## free-standing HfO$_2$ slab (parent phase: polar orthorhombic Pca21, orientation: (100), cation layers: 6), polar axis ∥ c, double-sided H$_2$O adsorption at 1 per 25 Å² per face
PBEsol on r2SCAN+rVV10 geometries results
remark: the same calculation in r2SCAN+rVV10 missed its lab check; the bare film is only metastable
mean H$_2$O uptake energy per molecule, relative to the adsorbate-free film (negative if downhill): -1.983 eV

## free-standing ZrO$_2$ slab (parent phase: polar orthorhombic Pca21, orientation: (100), cation layers: 6), polar axis ∥ c, double-sided NH$_3$ adsorption at 1 per 26 Å² per face
PBEsol on r2SCAN+rVV10 geometries results
remark: not checked against measurements; the bare film is only metastable
mean NH$_3$ uptake energy per molecule, relative to the adsorbate-free film (negative if downhill): -1.170 eV

## free-standing Hf$_{0.5}$Zr$_{0.5}$O$_2$ slab (parent phase: polar orthorhombic Pca21, orientation: (011), cation layers: 8), polarization along the c axis, alternating Hf/Zr layers, coverage of 2 H$_2$O per 37 Å² on each surface
LDA on r2SCAN+rVV10 geometries results
remark: the same calculation in r2SCAN+rVV10 missed its lab check; includes the effect of the field from its faces' net charge; the bare film is only metastable; it may have no barrier to the lower form; only metastable
mean H$_2$O uptake energy per molecule, relative to the adsorbate-free film (negative if downhill): -1.924 eV